[GGA-PBEsol] SrAu6Ge in R-3m: bulk modulus = 99 GPa
[r2SCAN+rVV10] disodium cyanamide (Na2CN2) in C2/m: computed smallest direct gap = 3.546 eV
[SOGGA] SrAu2AgGe, slab model of the (010) surface, approximately 9 Å in thickness, {100}-oriented in the parent tetragonal frame, tin in place of the outermost germanium: density of states within about 0.2 eV of the Fermi level = 0.488 states/eV per atom
[r2SCAN+rVV10] Pd5SnSe2, Ni substitutional on Pd (Ni_Pd) (10-fold site) in a sheet, on 1 of 20 sublattice sites: work function = 5.02 eV